Task: estimate the r2SCAN-L result for tetragonal ThBa₂S₆ in P4₂/nmc, #137 (remark: doubtful: it includes the strain energy of another functional's geometry).
Answer: formation energy from the elements -1.90 eV atom⁻¹

Task: estimate the optB88-vdW result for In6GaP5As2 in Cm.
Answer: calculated HOMO-LUMO energy gap ΔEHL 0.000 eV